transformation of surface-bound Ti(NH2)Br3 into surface-bound Ti(HBr)(NH)Br2 on the nitrogen/titanium-terminated (100) face of TiN by RPBE//rev-vdW-DF2 (remark: this method puts whole depositions too far uphill) -> surface reaction energy ΔE, each adsorbate in its own cell 2.30 eV
a-Si3N4 slab terminated by NH2 (4.3 nm⁻²) and NH (4.3 nm⁻²), bis(ethylcyclopentadienyl)ruthenium adsorbed on a full inhibitor layer of benzotriazole (bound by benzotriazole + NH2* → C6H4N3* + NH3; 3.4 per nm²), 1.16 nm² cell, gas at 10 Pa by transition-state theory on HSE06-D3(BJ)//r2SCAN+rVV10 (remark: not checked against measurements; one patch of a glass that a learned potential made; the slab has a lower form; with estimated vibrations) -> lg θeq for molecular adsorption at 250 °C, with no reactions considered -8.1
interstitial C near SiO2 on the (0001) and (000-1) faces of 4H-SiC, 3.3 Å into the amorphous SiO2 from interface 1, the Si face, (0001), of 4H-SiC against SiO2, bonded to 1 O + 1 Si at charge +2, bonded to 1 O + 2 Si at charge -2 by HISS (remark: one site in one model; includes a wider rearrangement of the stack; the same calculation in HSE06 missed its lab check) -> effective correlation energy U (negative for negative-U behavior), charge state +1 0.49 eV, effective correlation energy U (negative for negative-U behavior), charge state 0 2.11 eV, effective correlation energy U (negative for negative-U behavior), charge state -1 1.42 eV
elementary step HCOOH* → CHOH* + O* on Br-covered Mo(110) with 5.3 preadsorbed Br atoms per nm², 1.12 nm² cell by harmonic transition-state theory on RPBE//rev-vdW-DF2 (remark: the barrier may be too high, as the path starts above the reactants' lowest state; any barrier to entering the layer is left out) -> log10 of the reactive sticking coefficient at 300 °C, neglecting site blocking by the layer -9.0